DFT results

compound & case & functional & remark & result \\
\hline
non-crystalline Ga$_2$O$_3$ & Ga atom (bonded to 5 O; 3.68 Å from the defect) at an O vacancy holding two H (charge 0; as two H on metals; the missing O was bonded to 3 Ga; nearest metals Ga at 1.8 Å, Ga at 1.9 Å, Ga at 2.0 Å, Ga at 2.8 Å and Ga at 3.2 Å) & LAK on r2SCAN geometries & such values missed their lab check; a learned potential made the glass & gallium-71 quadrupolar coupling C_Q 20.7 MHz \\
a-InGaO (In:Ga = 1:5) & Ga atom (with a share of the trapped electrons; neighbours O at 1.92, 1.92 and 1.97 Å; nearest metal Ga at 2.50 Å; 1.87 Å from the defect) at an O vacancy (charge 0; the missing O was bonded to 4 Ga; nearest metals Ga at 1.9 Å, Ga at 1.9 Å, Ga at 2.4 Å, Ga at 2.8 Å and Ga at 3.1 Å) & HSE06 on r2SCAN geometries & such values missed their lab check; a learned potential made the glass; includes a lasting rearrangement of the glass & gallium-71 quadrupolar coupling C_Q -28.3 MHz; quadrupolar asymmetry 0.75 \\
a-GaZnO (Ga:Zn = 5:1) & Ga atom (bonded to 6 O; 3.61 Å from the defect) at an O vacancy holding two H (charge +2; as one H on metal and a hydroxyl; the missing O was bonded to 3 Ga; nearest metals Ga at 1.8 Å, Ga at 1.8 Å, Ga at 2.5 Å, Ga at 3.3 Å and Ga at 3.4 Å) & LAK on r2SCAN geometries & such values missed their lab check; a learned potential made the glass & gallium-71 quadrupolar coupling C_Q 27.6 MHz \\
a-GaZnO (Ga:Zn = 1:1) & Ga atom (bonded to 4 O at 1.78 to 1.89 Å) (the lower in coupling of 2 such), defect-free, quenched sample 4 & LAK on r2SCAN geometries & such values missed their lab check; a learned potential made the glass & gallium-71 quadrupolar coupling C_Q -18.6 MHz \\